{"formula": "tetragonal ordered CdS0.5Te0.25Se0.25", "sg": "P-4m2, #115", "xc": "Stillinger-Weber (force field)", "cell volume per atom [A^3/atom]": 27.6}